Calculated properties

Compound & Symmetry & System & Method & Remark & E_f [eV] \\
\hline
CaTa2O6 & C2/m & neutral Ca vacancy, 36-atom cell, from the pure elements & hybrid DFT (HSE06) & - & 11.88 \\
hexagonal Mo2Ir3Rh3 & P-6m2, hexagonal & neutral Mo vacancy (site 2 of 2), 24-atom cell, from the pure elements & PET-OMAD-S (machine-learned potential) & - & 2.64 \\
tetragonal ScPd2Ni & P4/mmm, tetragonal & neutral Sc vacancy, 32-atom cell, from the pure elements & hybrid DFT (HSE06) & doubtful: it includes the strain energy of another functional's geometry & 1.43 \\
monoclinic ordered PbS0.5Se0.25Te0.25 & C2, monoclinic & neutral S antisite on the Se site, 32-atom cell, from the pure elements & TM & doubtful: it includes the strain energy of another functional's geometry & 0.07 \\